Computed values

crystal & space group & system & method & remark & result \\
\hline
baddeleyite-type hafnium dioxide & - & $\mathrm{O_{i}}$ defect, total magnetic moment 1 μB for q = -1 and 0 μB for q = -2 & DD-r2SCAN & one charge is never the lowest (negative U); such values missed their lab check & Franck–Condon relaxation energy in charge state -1 after a vertical transition from charge state -2 1.63 eV; Huang–Rhys factor S for relaxation in charge state -1 from the geometry of charge state -2 56; effective harmonic phonon energy of the q = -1 potential energy curve in the -1/-2 configuration coordinate diagram 25 meV; Franck–Condon relaxation energy in charge state -2 after a vertical transition from charge state -1 1.97 eV; Huang–Rhys factor S for relaxation in charge state -2 from the geometry of charge state -1 64; effective harmonic phonon energy of the q = -2 potential energy curve in the -1/-2 configuration coordinate diagram 28 meV \\
diamond cubic silicon & #227 & $\mathrm{Pt_{Si}}$-$\mathrm{Na_{i}}$ pair, total magnetic moment 1 μB for q = +2 and 0 μB for q = +1 & DD-r2SCAN & the spin is unsure; the pair isn't bound at some charges; such values missed their lab check & Franck–Condon relaxation energy in charge state +2 after a vertical transition from charge state +1 0.13 eV; Huang–Rhys factor S for relaxation in charge state +2 from the geometry of charge state +1 8.8; effective harmonic phonon energy of the q = +2 potential energy curve in the +2/+1 configuration coordinate diagram 14 meV; Franck–Condon relaxation energy in charge state +1 after a vertical transition from charge state +2 0.14 eV; Huang–Rhys factor S for relaxation in charge state +1 from the geometry of charge state +2 7.0; effective harmonic phonon energy of the q = +1 potential energy curve in the +2/+1 configuration coordinate diagram 19 meV \\